Computed values

Crystal, Symmetry, Method, "Calculated direct–fundamental quasiparticle gap difference (G₀W₀, electron–hole interaction neglected) [eV]"
In2Ba3O5Cl2, I4/mmm, G0W0 from r2SCAN, 0.86
rhombohedral BiAlO3, R3c, G0W0 from r2SCAN, 0.06
KCsTe3, Cmc21, G0W0 from r2SCAN, 0.07
wolframite-type NbScO4, -, G0W0 from r2SCAN, 0.04
InTeS, P21/c, G0W0 from r2SCAN, 0.18